Simulation summary

We ran r²SCAN on Be₂Zn₃CdSe₂S₂Te₂ (space group No. 1) (remark: doubtful) and found that its hole conductivity effective mass (directional harmonic mean) is 0.529 m_e.
When ordered Hf₀.₂₅Zr₀.₇₅O₂ (space group No. 6) is calculated with AM05, the hole conductivity effective mass (directional harmonic mean) is 1.156 m_e.
When Co₃IrSb₄TeSe₃ (space group No. 146) is calculated with optB88-vdW+U, the hole conductivity effective mass (directional harmonic mean) is 0.284 m_e.
We ran r²SCAN on KGaGeSe2S2 (space group C2) and found that its hole conductivity effective mass (directional harmonic mean) is 1.659 m_e, its largest normal-mode wavenumber at the simulation cell's Brillouin-zone center is 381.1 cm^-1 and its ΔH_mix relative to KGaGeS₄ (I4̄) and KGaGeSe₄ (I4̄) is 2.983 meV per atom.
When ZnSiSe3 (space group R-3) is calculated with optB86b-vdW, the hole conductivity effective mass (directional harmonic mean) is 0.357 m_e.
When Al₆PAs₄Sb (space group No. 156) is calculated with GGA-PBEsol, the hole conductivity effective mass (directional harmonic mean) is 0.283 m_e, the arithmetic mean of the Voigt and Reuss shear moduli is 36.79 GPa, the E_VRH is 93.93 GPa, the elastic stiffness coefficient c11 is 124.0 GPa and the elastic stiffness coefficient c12 is 48.07 GPa.
When NaAuSnSe₂ (space group No. 13) is calculated with AM05, the hole conductivity effective mass (directional harmonic mean) is 0.445 m_e.
When Cd₃Sc₃As₃Se₂S (space group No. 8) is calculated with r²SCAN (remark: doubtful), the hole conductivity effective mass (directional harmonic mean) is 1.729 m_e.
We ran GGA-PBEsol on Mg₆HgO₇ (space group No. 166) (remark: doubtful: two programs disagree under PBEsol) and found that its hole conductivity effective mass (directional harmonic mean) is 7.967 m_e.
We ran DFT-LDA on Bi4O4TeS (space group Cmmm) (remark: doubtful: the gap is so narrow that the bands may be inverted) and found that its hole conductivity effective mass (directional harmonic mean) is 0.463 m_e.
We ran r²SCAN on Cd5SSe2Te2 (space group R3m) and found that its hole conductivity effective mass (directional harmonic mean) is 0.235 m_e.
We ran DFT-LDA on RbLiZnO₂ (space group No. 156) and found that its hole conductivity effective mass (directional harmonic mean) is 1.167 m_e.
When Mg₃BeH₄F₄ (space group No. 5) is calculated with r²SCAN (remark: doubtful), the hole conductivity effective mass (directional harmonic mean) is 3.057 m_e.
We ran mTASK on CsBiS₂ (space group No. 160) and found that its hole conductivity effective mass (directional harmonic mean) is 1.641 m_e.
We ran GGA-PBEsol on CsBaF3 (space group R3c) (remark: doubtful) and found that its hole conductivity effective mass (directional harmonic mean) is 2.175 m_e.
When Ca₄Cd₂SbAsBi₂ (space group No. 8) is calculated with SCAN+rVV10, the hole conductivity effective mass (directional harmonic mean) is 0.101 m_e.
We ran GGA-PBEsol on ordered GeSe₀.₇₅S₀.₂₅ (space group No. 8) (remark: doubtful) and found that its hole conductivity effective mass (directional harmonic mean) is 0.727 m_e.
We ran HLE17 on MgCdZn₂Se₄ (space group No. 111) and found that its hole conductivity effective mass (directional harmonic mean) is 0.439 m_e.
We ran LAK on Pb₂SnSTeSe (space group No. 44) and found that its hole conductivity effective mass (directional harmonic mean) is 0.260 m_e.
We ran SCAN on GaB₂N₂P (space group No. 119) and found that its hole conductivity effective mass (directional harmonic mean) is 0.350 m_e.
When Ba₂SnS₄ (space group No. 40) is calculated with r2SCAN+D3(BJ), the hole conductivity effective mass (directional harmonic mean) is 0.829 m_e.
When Lu₂TaNbSe₈ (space group No. 3) is calculated with GGA-PBEsol (remark: doubtful: the gap is so narrow that the bands may be inverted), the hole conductivity effective mass (directional harmonic mean) is 0.230 m_e.
When Tl₂AgRhH₆ (space group No. 164) is calculated with r²SCAN (remark: doubtful), the hole conductivity effective mass (directional harmonic mean) is 0.900 m_e.
When ordered ZnSe₀.₂₅Te₀.₇₅ (space group No. 38) is calculated with GGA-PBEsol, the hole conductivity effective mass (directional harmonic mean) is 0.186 m_e, the arithmetic mean of the Voigt and Reuss shear moduli is 24.94 GPa, the E_VRH is 64.70 GPa, the VRH Poisson's ratio is 0.297 and the aggregate compressional wave velocity VP is 3.903 km/s.
We ran TASK on AgRhSe₂ (space group No. 160) (remark: doubtful) and found that its hole conductivity effective mass (directional harmonic mean) is 0.561 m_e.
When ordered Sn₀.₂₅Ge₀.₁₂₅Si₀.₆₂₅ (space group No. 160) is calculated with r²SCAN (remark: doubtful: the gap is so narrow that the bands may be inverted), the hole conductivity effective mass (directional harmonic mean) is 0.145 m_e.
When Sr₂Hf₂ZrO₈ (space group No. 12) is calculated with r²SCAN, the hole conductivity effective mass (directional harmonic mean) is 2.485 m_e, the largest normal-mode wavenumber at the simulation cell's Brillouin-zone center is 653.2 cm^-1 and the ΔH_mix relative to Sr₂Hf₃O₈ (C2/m) and Sr₂Zr₃O₈ (C2/m) is 2.504 meV per atom.
When Ba₂SrSc₄O₉ (space group No. 166) is calculated with TM, the hole conductivity effective mass (directional harmonic mean) is 1.249 m_e.
When Ag₂HgSnS₂Te₂ (space group No. 5) is calculated with r2SCAN+D3(BJ) (remark: doubtful: the gap is so narrow that the bands may be inverted), the hole conductivity effective mass (directional harmonic mean) is 0.347 m_e.
We ran MGGAC on CaNb₂O₆ (space group No. 12) (remark: doubtful) and found that its hole conductivity effective mass (directional harmonic mean) is 1.544 m_e.
We ran mTASK on Mg₂Hg₂SSe₃ (space group No. 156) and found that its hole conductivity effective mass (directional harmonic mean) is 0.331 m_e.
We ran MS1 on Zr₂N₂O (space group No. 139) (remark: doubtful) and found that its hole conductivity effective mass (directional harmonic mean) is 0.749 m_e.